Calculated properties

| crystal | symmetry | case | theory | result |
|---|---|---|---|---|
| tungstenite (WS2) | P63/mmc, hexagonal | cobalt replacing tungsten | the study of a defect (r²SCAN+rVV10, against HSE06's band edges) | defect formation energy E_f (EF at midgap, most favorable chemical potentials) 2.69 eV |
| SiSe2 | Ibam, orthorhombic | nitrogen replacing selenium | the study of a defect (r²SCAN+rVV10, against HSE06's band edges, with one trapped carrier's self-interaction removed) | defect formation energy E_f (EF at midgap, most favorable chemical potentials) 2.32 eV |
| Al2CS | I-42d, tetragonal | platinum replacing aluminum | the study of a defect (r²SCAN, against HSE06's band edges) | defect formation energy E_f (EF at midgap, most favorable chemical potentials) 3.83 eV |
| MgHg4Se5 | I-4m2, tetragonal | iron interstitial | the study of a defect (r²SCAN+rVV10, against HSE06's band edges) | defect formation energy E_f (EF at midgap, most favorable chemical potentials) 0.02 eV; energy to form the interstitial from its elemental reservoir at a mid-gap Fermi level -0.24 eV |
| Zn2Si2SbAs3 | C2, monoclinic | silver replacing zinc | the study of a defect (r²SCAN, against HSE06's band edges) | defect formation energy E_f (EF at midgap, most favorable chemical potentials) 0.77 eV |
| In3AlAs4 | P-43m, cubic | platinum replacing indium | the study of a defect (r²SCAN+rVV10, against HSE06's band edges) | defect formation energy E_f (EF at midgap, most favorable chemical potentials) 2.66 eV |
| Sr3CaO4 | Pm-3m, cubic | nickel interstitial | the study of a defect (r²SCAN, against HSE06's band edges) | defect formation energy E_f (EF at midgap, most favorable chemical potentials) 3.41 eV; formation energy of interstitial Ni at mid-gap, referenced to elemental Ni 3.41 eV |
| Ag2GeSe2S | Cmc21, orthorhombic | zinc interstitial | the study of a defect (r²SCAN+rVV10, against HSE06's band edges) | defect formation energy E_f (EF at midgap, most favorable chemical potentials) 1.51 eV; energy to form the interstitial from its elemental reservoir at a mid-gap Fermi level 0.11 eV |
| BaSn2S3 | P21/m, monoclinic | aluminum interstitial | the study of a defect (r²SCAN+rVV10, against HSE06's band edges) | defect formation energy E_f (EF at midgap, most favorable chemical potentials) 2.87 eV; energy to form the interstitial from its elemental reservoir at a mid-gap Fermi level 0.93 eV |
| CuGaOS | P21/c, monoclinic | chlorine interstitial | the study of a defect (r²SCAN, against HSE06's band edges) | defect formation energy E_f (EF at midgap, most favorable chemical potentials) 1.11 eV; energy to form the interstitial from its elemental reservoir at a mid-gap Fermi level -0.18 eV |
| GaAlAsP | R3m, rhombohedral | fluorine interstitial | the study of a defect (r²SCAN, against HSE06's band edges) | defect formation energy E_f (EF at midgap, most favorable chemical potentials) 1.79 eV; energy to form the interstitial from its elemental reservoir at a mid-gap Fermi level -2.92 eV |
| Ag2HgGeSeS3 | Cm, monoclinic | chromium replacing silver | the study of a defect (r²SCAN, against HSE06's band edges) | defect formation energy E_f (EF at midgap, most favorable chemical potentials) 1.09 eV |
| In7AlSb8 | F-43m, cubic | phosphorus interstitial | the study of a defect (r²SCAN+rVV10, against HSE06's band edges) | defect formation energy E_f (EF at midgap, most favorable chemical potentials) 3.53 eV; energy to form the interstitial from its elemental reservoir at a mid-gap Fermi level 2.56 eV |
| Mg8ZnN6 | P63/mcm, hexagonal | boron replacing nitrogen | the study of a defect (r²SCAN, against HSE06's band edges, with one trapped carrier's self-interaction removed) | defect formation energy E_f (EF at midgap, most favorable chemical potentials) 5.34 eV |
| AcH2I | P-3m1, trigonal | phosphorus replacing iodine | the study of a defect (r²SCAN+rVV10, against HSE06's band edges, with one trapped carrier's self-interaction removed) | defect formation energy E_f (EF at midgap, most favorable chemical potentials) 3.77 eV |
| AgGeSiP3 | Cm, monoclinic | lithium interstitial | the study of a defect (r²SCAN, against HSE06's band edges) | defect formation energy E_f (EF at midgap, most favorable chemical potentials) 1.46 eV; energy to form the interstitial from its elemental reservoir at a mid-gap Fermi level 0.01 eV |